formula & space group & system & functional & remark & cell volume per atom [Å³ per atom] \\
\hline
BaMgCu & P4/nmm & - & DFT (LDA) & doubtful: it relaxed to a cell whose proportions differ from the given one's by over 8% & 26.2 \\
Fe3GaPb2 & P6/mmm & - & MACE-MPA-0 (machine-learned potential) & - & 18.9 \\
ordered CdSnS$_{0.5}$SeTe$_{0.5}$ & #25 & - & DFT (LDA) & - & 24.3 \\
aluminum phosphide (AlP) & #136 & ε_[001] = +3%, uniaxial & GFN1-xTB (tight binding) & - & 22.8 \\
CdN$_{2}$Si & #122 & under 20 GPa pressure & BEEF-vdW & - & 11.0 \\
Cs2MoF5 & P4/mmm & -0.75% biaxial strain in the (001) plane & hybrid DFT (HSE06) & not the ground state & 23.5 \\
BeCdSeTe & #9 & - & SevenNet-0 (machine-learned potential) & - & 25.6 \\
ordered AgNiAs$_{0.5}$P$_{0.5}$ & #99 & - & PET-OMat-S (machine-learned potential) & - & 15.3 \\
SnGe2O6 & Ima2 & - & MACE-MPA-0 (machine-learned potential) & - & 15.3 \\
Pt5Au & P-62m & - & PET-OMat-S (machine-learned potential) & - & 16.0 \\
BaTiP2 & R-3m & - & DFT-PBEsol & - & 21.7 \\
BaSb$_{2}$SnZn & #36 & under 3 GPa pressure & hybrid DFT (HSE06) & - & 29.3 \\